First-principles data

- InAlO3 (R3c), +1% biaxial strain in the (0001) plane: HSE06@PBE calculated smallest direct gap 3.687 eV
- potassium zinc phosphide (K4ZnP2) (R-3m), (0001)-plane biaxial strain: +4.5%, cell clamped out of plane: B3LYP calculated smallest direct gap 1.965 eV
- SiSn (P63mc), +1% uniaxial deformation along [1-100]: PET-MAD-S 1.6 (machine-learned potential) (remark: without LO-TO splitting) top zone-centre optical mode 339 cm-1
- zirconium vanadium selenide (ZrVSe4) (Pc): HSEsol net magnetization 0.2 Bohr magnetons per atom